Computed values

According to r²SCAN, ScAl3N4 [Amm2] (-1.6% uniaxial strain along [010]) has a maximum distance from Sc to its first-shell neighbors of 2.055 Å and an average lateral strain of 0.470 %. According to r²SCAN, GaInN<sub>4</sub>Sc<sub>2</sub> [#65] (under biaxial strain of +3.6% in the (100) plane) has a maximum distance from Sc to its first-shell neighbors of 2.357 Å and a perpendicular strain ε<sub>⊥</sub> along the (100) normal of -1.420 %. According to r²SCAN, K<sub>3</sub>SSc<sub>3</sub>Se<sub>2</sub>Te<sub>3</sub> [#8] ([100] axis strained uniaxially by +0.8%) has a maximum distance from Sc to its first-shell neighbors of 2.970 Å and an average lateral strain of -0.197 %. At the r²SCAN level, scandium monogermanide [#63] (under biaxial strain of +1.6% in the (001) plane) shows a maximum distance from Sc to its first-shell neighbors of 3.085 Å and a perpendicular strain ε<sub>⊥</sub> along the (001) normal of -0.896 %.